Calculations on YTi2N3 in P-3m1 (on the lattice of YZr2N3) with HSE06 yield a calculated band gap of 0.00 eV. With PET-OMAD-S+D3(BJ) (machine-learned potential), we obtain for monoclinic BiSbSeTe2 in P2/m a mean atomic volume of 28.9 Å3/atom. With rev-vdW-DF2, we obtain for rhombohedral Sn3S2SeTe3 in R3 (remark: doubtful: it relaxed to a cell whose proportions differ from the given one's by over 8%) a lowest zone-center optical phonon frequency (negative if imaginary) of 53.44 cm-1. With r²SCAN, we obtain for triclinic BeCu2GeTe3Se in P1 an average bond length from Se to its 4 closest atoms of 2.387 angstrom.